Computed values

Compound, Symmetry, Case, Theory, Remark, Result
m-HfO2, -, "interstitial iron (Fe_i), lowest-energy configuration for each charge state", r²SCAN, the supercell may bias an open shell's anisotropy; not checked against measurements, "lowest principal value of the elastic dipole (positive if it expands the crystal) (charge +2, Fermi level at the valence band top) 0.8 eV; middle principal value of the elastic dipole (positive if it expands the crystal) (charge +2, Fermi level at the valence band top) 9.5 eV; highest principal value of the elastic dipole (positive if it expands the crystal) (charge +2, Fermi level at the valence band top) 17.1 eV"
3C-CSi, F-43m, "aluminum–nitrogen defect pair (AlSi–NC), lowest-energy configuration for each charge state", HSE06, not checked against measurements, lowest principal value of the elastic dipole (positive if it expands the crystal) (charge 0) 0.5 eV; middle principal value of the elastic dipole (positive if it expands the crystal) (charge 0) 0.5 eV; highest principal value of the elastic dipole (positive if it expands the crystal) (charge 0) 1.1 eV